When the reaction Ta((CH3)3CN)(N(CH3)2)3(NH)* + H* → Ta((CH3)3CN)(N(CH3)2)2(NH)* + HN(CH3)2* on N-terminated ε-TaN(10-11) is calculated with r²SCAN+rVV10//rev-vdW-DF2 (remark: this method puts whole depositions too far uphill), the reaction energy (each species adsorbed separately) is -0.52 eV.
When the reaction phenol → OPh* + H* (by O-H scission, with the H going to the surface's N) on bare TiN(100) (1.16 nm² cell) is calculated with RPBE//r²SCAN+rVV10 (remark: not checked against measurements), the reaction energy (from the separated reactants to the adsorbed products) is 0.31 eV.
When the reaction O-H* + Hf(NEtMe)4 → O-Hf(NEtMe)3* + HNEtMe (Hf(NEtMe)4 = tetrakis(ethylmethylamido)hafnium) at a full inhibitor layer of butylphosphonic acid (bound by BuPO3H2 + OH* → PC4H10O3* + H2O; 3.4 per nm²), less one molecule per cell, on amorphous SiO2 surface bearing 4.1 OH groups per nm² (1.45 nm² periodic slab model) is calculated with HSE06-D3(BJ)//r²SCAN+rVV10 (remark: not checked against measurements; one patch of a glass that a learned potential made; the separated products may be too high; the slab has a lower form), the reaction energy (from the separated reactants to the separated products) is -1.04 eV.
When the decomposition step of surface-bound cyclic C(CH2CH3)CH2CH2CH2CHCH to cyclic C(CH2CH3)CH2CH2CHCHCH plus adsorbed H on Mo(321) is calculated with r²SCAN+rVV10//rev-vdW-DF2 (remark: not checked against measurements), the reaction energy (each species adsorbed separately) is -0.56 eV.
When ligand dissociation AlH(acac)* → acac* + AlH* on the (111) facet of Rh (acac: acetylacetonate) is calculated with r²SCAN+rVV10//rev-vdW-DF2 (remark: this method puts whole depositions too far uphill; the slab's lower magnetic state isn't used), the reaction energy (each species adsorbed separately) is 1.41 eV.
We ran r²SCAN+rVV10//rev-vdW-DF2 on the reaction CH3NH* → CH3N* + H* on Ni/Si-terminated NiSi(010) (axes b < a < c) (remark: not checked against measurements) and found that its reaction energy (each species adsorbed separately) is -0.37 eV.
We ran optB88-vdW//r²SCAN+rVV10 on the reaction Si2Cl6 → SiCl3* + SiCl3* on bare W(110) (1.13 nm² cell) (remark: not checked against measurements) and found that its reaction energy (from the separated reactants to the adsorbed products) is -3.84 eV.
We ran RPBE//rev-vdW-DF2 on the reaction Ru(C2H5)Cl3* + H* → RuCl3* + C2H6* on Al-terminated RuAl(100) (remark: this method puts whole depositions too far uphill; a bond is so stretched that an adsorbate may be little more than its pieces) and found that its reaction energy (each species adsorbed separately) is -0.14 eV.
When formation of NiCl* and SiCl* from NiCl2* and Si* on Ni-terminated δ-Ni2Si(100), axes chosen so that b < a < c is calculated with r²SCAN+rVV10//rev-vdW-DF2 (remark: this method puts whole depositions too far uphill; the surface itself rearranges), the reaction energy (each species adsorbed separately) is 0.01 eV.
When the reaction Sc(MeCp)2* → Sc(cyclo[C(CH2)CHCHCHCH])(MeCp)* + H* on Sc/Si-terminated ScSi(010) (axes c < a < b) is calculated with optB88-vdW//rev-vdW-DF2 (remark: this method puts whole depositions too far uphill), the reaction energy (each species adsorbed separately) is 0.02 eV.
We ran optB88-vdW//rev-vdW-DF2 on the breakup of adsorbed Al(CH3CH(CH2)CH3)Cl into surface-bound AlCl and CH3CH(CH2)CH3 fragments on the Al/Ir-terminated (110) face of IrAl (remark: this method puts whole depositions too far uphill) and found that its reaction energy (each species adsorbed separately) is -0.10 eV.
When the reaction H(g) + SiH2Cl* → SiH2* + HCl(g) (abstraction by a radical) at a surface C atom at a step's edge on otherwise H-covered 4H-SiC(0001) with bilayer steps (a neighbouring C bears H, 2.62 nm² cell) is calculated with HSE06-D3(BJ)//r²SCAN+rVV10 (remark: not checked against measurements; other bonds change too), the reaction energy (from the separated reactants to the separated products) is -0.08 eV.
We ran RPBE//rev-vdW-DF2 on the elementary step SiH3N(CH3)2(ad) → N(CH3)2(ad) + SiH3(ad) on TiSi(210) terminated by Si atoms (axis order b < c < a) (remark: not checked against measurements) and found that its reaction energy (each species adsorbed separately) is 0.12 eV.
When the elementary step SiH3SiH2* + * → SiH3* + SiH2* on Si-terminated Mo3Si(110) is calculated with RPBE//rev-vdW-DF2 (remark: not checked against measurements; an adsorbate has partly split), the reaction energy (each species adsorbed separately) is -0.20 eV.
We ran RPBE//rev-vdW-DF2 on the reaction Ru(CH3NC(CH2)NCH3)(Me-amd)(CO)2* → Ru(Me-amd)(CO)2* + CH3NC(CH2)NCH3* on Ru(10-11) (Me-amd: N,N'-dimethylacetamidinate) (remark: this method puts whole depositions too far uphill) and found that its reaction energy (each species adsorbed separately) is -1.30 eV.
We ran r²SCAN+rVV10//rev-vdW-DF2 on the elementary step Al(CH3CH(CH2)CH3)(CH2CHCH2)* ⟶ Al(CH2CHCH2)* + CH3CH(CH2)CH3* on Al/Rh-terminated RhAl(110) (remark: this method puts whole depositions too far uphill) and found that its reaction energy (each species adsorbed separately) is 0.46 eV.